DFT results

Formula, Case, Method, Remark, "log₁₀ k_eff (effective rate per bond in s⁻¹, equilibrium with 1 bar gas, 25 °C)"
"hydrogenated amorphous silicon, with 10% H (modelled as H12Si108)", "reaction Si-H + H2S → Si-SH + H2 of one molecule with one Si-H bond, at one 1.49 Å bond picked for a low transition state, with the attacked Si bonded to 1 H and 3 Si, and the leaving H to 1 Si", transition-state theory on r²SCAN+rVV10, not checked against measurements; a learned potential made the glass; other bonds change too; some cells of the glass have a lower form; may be several orders of magnitude too high; no tunnelling or back reaction, -15.7